{"formula": "a-InGaZnO4 (low density, 5.24 g/cc)", "case": "O atom (bonded to 1 In, 1 Ga and 1 Zn; 3.12 Å from the defect) at interstitial H (charge -1; as H on metal; nearest metals Ga at 1.6 Å, Ga at 2.5 Å, In at 2.7 Å, Ga at 3.2 Å and Ga at 3.8 Å)", "xc": "DFT (r2SCAN)", "remark": "not checked against measurements; a learned potential made the glass; usually not the lowest form at this charge; without the cell's charged background, about 0.2 eV higher per unit of positive charge; with the core hole its sign may differ", "initial-state O 1s core-level shift (CLS) from the mean O binding energy in the defect-free film [eV]": -0.60, "ΔE_B(O 1s, initial state) with respect to the same site in the defect-free cell [eV]": -0.01}